DFT results

- HfO2, freestanding sheet: LDA E_vac − E_CBM 3.30 eV
- WMo3SSe7, freestanding sheet, -1% biaxial strain in its plane: HSE06@PBE (remark: doubtful) E_vac − E_CBM 3.47 eV
- In6Se5S, freestanding sheet, -1.2% biaxial strain in its plane: HSE06@PBE (remark: doubtful) E_vac − E_CBM 3.93 eV
- ZrSSe, freestanding sheet: optB88-vdW (remark: doubtful) E_vac − E_CBM 5.42 eV